Computed values

When a surface In atom (bonded to 3 O, and to C of the adsorbate; 0.5 Å below the adsorbate-free surface's top heavy atom) beside reacted (3-dimethylaminopropyl)dimethylindium (split into C6H15InN (on O) and CH3 (on In)) on bare amorphous InGaZnO4 substrate (adsorbed at a surface density of 0.86 × 10¹⁴ per cm²) is calculated with r2SCAN+rVV10 (remark: one small patch, and a learned potential made the glass; other products may be lower), the shortest bond length In-O is 2.02 Å, the longest bond length In-O is 2.16 Å and the bond length In-C (to the adsorbate) is 2.17 Å.